Simulation summary

amorphous SiO2 with 4.1 OH per nm², benzaldehyde adsorbed, 1.45 nm² cell, gas at 10 Pa by transition-state theory on HSE06-D3(BJ)//r²SCAN+rVV10 (remark: not checked against measurements; one patch of a glass that a learned potential made; the slab has a lower form) => log10 of the equilibrium fractional coverage by the intact molecule, ignoring reactions (250 °C) -1.5
a-Si3N4 with 4.3 NH2/nm² and 4.3 NH/nm², CF3C2H4SH adsorbed, 1.16 nm² periodic slab, gas held at 10 Pa by transition-state theory on HSE06-D3(BJ)//r²SCAN+rVV10 (remark: not checked against measurements; one patch of a glass that a learned potential made; the slab has a lower form) => log10 of the equilibrium fractional coverage by the intact molecule, ignoring reactions (250 °C) -5.9
bare tungsten(110), trimethoxy(phenyl)silane adsorbed, 1.13 nm² periodic slab, gas held at 10 Pa by transition-state theory on optB88-vdW//r²SCAN+rVV10 (remark: not checked against measurements; crowded by its periodic images) => log10 of the equilibrium fractional coverage by the intact molecule, ignoring reactions (250 °C) 0.0
bare Ru(0001), tricarbonyl(trimethylenemethane)ruthenium adsorbed on a full inhibitor layer of methanesulfonic acid (bound by MeSO3H → CH3SO3* + ½ H2; 5.7 per nm²), 1.57 nm² cell, gas at 10 Pa by transition-state theory on r²SCAN+rVV10 (remark: not checked against measurements; with estimated vibrations) => log10 of the equilibrium fractional coverage by the intact molecule, ignoring reactions (250 °C) -10.5
a-HfO2 with a surface OH coverage of 6.7 per nm², tetrakis(dimethylamido)hafnium adsorbed on a full inhibitor layer of 1,2,4-triazole (bound by triazole + OH* → C2H2N3* + H2O; 4.2 per nm²), less one molecule per cell,, 1.19 nm² periodic slab, gas held at 10 Pa by transition-state theory on HSE06-D3(BJ)//r²SCAN+rVV10 (remark: not checked against measurements; one patch of a glass that a learned potential made; with estimated vibrations) => log10 of the equilibrium fractional coverage by the intact molecule, ignoring reactions (250 °C) -10.8
TiN(100) (clean surface), RuO4 adsorbed on a full inhibitor layer of butanethiol (bound by BuSH → C4H9S* + ½ H2; 5.6 per nm²), 1.78 nm² periodic slab, gas held at 10 Pa by transition-state theory on rev-vdW-DF2//r²SCAN+rVV10 (remark: not checked against measurements; the reference layer relaxed to a lower form; with estimated vibrations) => log10 of the equilibrium fractional coverage by the intact molecule, ignoring reactions (250 °C) -7.7
a-Al2O3 with a surface OH coverage of 7.2 per nm², H2 adsorbed on a full inhibitor layer of iodoethane (bound by EtI + H* → C2H5* + HI; 4.5 per nm²), 1.11 nm² periodic slab, gas held at 10 Pa by transition-state theory on optB88-vdW//r²SCAN+rVV10 (remark: r2SCAN+rVV10 missed its lab check on layers' densities and losses; one patch of a glass that a learned potential made; the slab has a lower form) => log10 of the equilibrium fractional coverage by the intact molecule, ignoring reactions (250 °C) -7.3
bare Cu(111), tetrakis(dimethylamido)hafnium adsorbed on a full inhibitor layer of thiophene (bound by thiophene → C4H3S* + ½ H2; 4.7 per nm²), 1.48 nm² cell, gas at 10 Pa by transition-state theory on optB88-vdW//r²SCAN+rVV10 (remark: not checked against measurements; with estimated vibrations) => log10 of the equilibrium fractional coverage by the intact molecule, ignoring reactions (250 °C) -9.1